Task: estimate the r2SCAN meta-GGA result for AlB2-type TaB₂.
Answer: single-crystal elastic constant C13 209.0 GPa, single-crystal elastic constant C33 470.6 GPa, single-crystal elastic constant C44 220.1 GPa, Hill-averaged Poisson ratio 0.230, polycrystalline longitudinal sound velocity 6.960 km/s and polycrystalline shear wave velocity 4.121 km/s

Task: estimate the DFT-LDA result for tetragonal Al2 As1 Sb1 (P-4m2).
Answer: single-crystal elastic constant C13 48.61 GPa, single-crystal elastic constant C33 95.30 GPa, single-crystal elastic constant C44 43.76 GPa, Hill-averaged Poisson ratio 0.273, estimated Vickers hardness (empirical correlation) 5.191 GPa and polycrystalline longitudinal sound velocity 5.199 km/s